DFT results

formula	case	theory	remark	equilibrium defect charge at EF − EV = 0, referenced to the 4H-SiC valence band [e]	equilibrium defect charge with EF aligned to the bottom of the conduction band of 4H-SiC [e]
C_i near the SiO2/4H-SiC(1-100) interface	1.1 Å into the amorphous SiO2 from interface 1, bonded to 1 C + 1 O at charge +2, bonded to 1 O + 2 Si at charge -2	HISS	one site in one model; shallow levels aren't counted; includes a wider rearrangement of the stack; the defect moves or rebonds away from this site	2	-1